We ran r2SCAN+rVV10 on KInTe2 (I4/mcm) and found that its quadrupole coupling size (In) is 46.1 MHz, its highest NQR line (In) is 7.68 MHz, its field gradient Vzz (Te) is -37.4 ×10²¹ V/m² and its field gradient's asymmetry (Te) is 0.38.
When Fr4PoS (P4/mmm) is calculated with r2SCAN+rVV10, the quadrupole coupling size (S) is 0.672 MHz and the highest NQR line (S) is 0.336 MHz.
When CaCo2ZnGe2 (P-3m1) is calculated with DFT (r2SCAN), the quadrupole coupling size (Co) is 34.2 MHz, the highest NQR line (Co) is 7.32 MHz, the field gradient Vzz (Zn) is 5.94 ×10²¹ V/m², the field gradient's asymmetry (Zn) is 0.00, the quadrupole coupling size (Zn) is 17.5 MHz and the highest NQR line (Zn) is 5.26 MHz.
We ran DFT (r2SCAN) on HgFe(SCN)4 (I-4) and found that its quadrupole coupling size (N) is 1.58 MHz, its highest NQR line (N) is 1.43 MHz, its field gradient Vzz (S) is 19.2 ×10²¹ V/m², its field gradient's asymmetry (S) is 0.73, its quadrupole coupling size (S) is 32.3 MHz and its highest NQR line (S) is 17.5 MHz.
When LaMo2F11 (Ibam) is calculated with r2SCAN+U, the quadrupole coupling size (Mo) is 7.59 MHz and the highest NQR line (Mo) is 2.10 MHz.
When MgNbCo2 (P4/mmm) is calculated with DFT (r2SCAN), the quadrupole coupling size (Nb) is 29.8 MHz, the highest NQR line (Nb) is 4.97 MHz, the field gradient Vzz (Co) is -3.60 ×10²¹ V/m², the field gradient's asymmetry (Co) is 0.00, the quadrupole coupling size (Co) is 36.6 MHz and the highest NQR line (Co) is 7.84 MHz.
We ran DFT (r2SCAN) on IrPdIn2 (P4/mmm) and found that its quadrupole coupling size (In) is 61.8 MHz and its highest NQR line (In) is 10.3 MHz.
We ran r2SCAN+U on La2Cu(SeO3)4 (P21/c) and found that its quadrupole coupling size (Cu) is 45.4 MHz and its highest NQR line (Cu) is 22.8 MHz.